{"formula": "pristine In0.5Ga0.5As(110)", "case": "surface Ga atom (bonded to 3 As, and to Cl of the adsorbate; 0.4 Å below the adsorbate-free surface's top heavy atom) beside reacted SiH2Cl2 (split into ClH2Si (on As) and Cl (on Ga)), θ = 0.69 nm⁻²", "xc": "HSE06 ΔSCF on r²SCAN+rVV10 geometries", "remark": "its lab check passed, but had no case like this; the alloy is an ordered stand-in; other products may be lower", "Ga 2p3/2 core-level shift with respect to the substrate line [eV]": 0.12}